DFT results

KTlS [P3m1]
functional: DFT (LDA)
atomic volume: 28.7 A^3/atom

ordered Sn1.5Si1.5Pb [No. 156], (10-10) in-plane biaxial strain of +1%, no out-of-plane cell relaxation
functional: DFT-r2SCAN
average nearest-neighbor distance ⟨dNN⟩: 2.657 Å
minimum distance from Sn to its nearest neighbors: 2.621 Å
longest Sn bond length in the first coordination shell: 2.961 Å

CaF2 [Fm-3m]
functional: AFQMC
cohesive energy: 5.441 eV per atom
expt.: cohesive energy = 5.35 eV per atom

FeHfIrZn [No. 216], cell parameters taken from TiFeIrZn
functional: PBEsol+DMFT
maximum long-time d-shell magnetic moment in the paramagnetic phase: 0.814 μ_B
largest unscreened (instantaneous) d-shell local moment: 1.828 μ_B
ratio of the quasiparticle effective mass to the band mass: 1.652

In6As5N [P31m], +1% biaxial strain in the (10-10) plane, other dimensions held
functional: DFT-r2SCAN
average nearest-neighbor distance ⟨dNN⟩: 2.457 Å
minimum distance from As to its nearest neighbors: 2.614 Å
longest As bond length in the first coordination shell: 2.718 Å

hexagonal MoP, (0001) in-plane biaxial strain of +1%
functional: optB88-vdW
D(E) averaged from about 0.2 eV below to about 0.2 eV above EF: 0.449 states/eV per atom
mean Fermi velocity ⟨vF⟩: 5.522 10⁵ m/s
direction-averaged Drude plasma frequency: 5.182 eV
ωp (basal plane): 4.924 eV
c-axis Drude plasma frequency: 5.661 eV
(ρλ)_avg over directions: 11.45 10⁻¹⁶ Ω m²

AgIn2LiS2Se2 [No. 5]
functional: DFT-PBEsol
polycrystalline longitudinal elastic wave velocity vl: 3.683 km/s
transverse elastic wave velocity in the polycrystal: 1.778 km/s
θD from the mean sound velocity: 204.3 K

HfOV2 [No. 65]
functional: PBEsol+DMFT
maximum long-time d-shell magnetic moment in the paramagnetic phase: 0.419 μ_B
largest unscreened (instantaneous) d-shell local moment: 1.922 μ_B
ratio of the quasiparticle effective mass to the band mass: 1.429

TiAg2In [F-43m]
functional: rMS-RPBEl
formation energy per atom: -0.03 eV per atom

IrNiPtV [No. 47]
functional: LDA (VWN)
net magnetization: 0.04 Bohr magnetons per atom

N4Nb2TaTi [No. 99], cell parameters taken from HfTaNb2N4
functional: DFT-PBEsol
D(E) averaged from about 0.2 eV below to about 0.2 eV above EF: 0.453 states/eV per atom

AsBBaS4 [No. 12]
functional: SevenNet-0 (machine-learned potential)
atomic volume: 26.1 A^3/atom

AlNb2O8Ti [No. 21]
functional: AM05
D(E) averaged from about 0.4 eV below to about 0.4 eV above EF: 0.527 states/eV per atom

Ti3WAl2 [P4/mmm]
functional: BLYP
D(E) averaged from about 0.2 eV below to about 0.2 eV above EF: 0.713 states/eV per atom

TeYZr [No. 129]
functional: DFT-r2SCAN
formation energy per atom: -0.98 eV per atom

Te2W [No. 160], (0001) in-plane biaxial strain of +1.5%
functional: rev-vdW-DF2
strain energy: 4.793 meV per atom
average in-plane stress (tensile positive): 2.104 GPa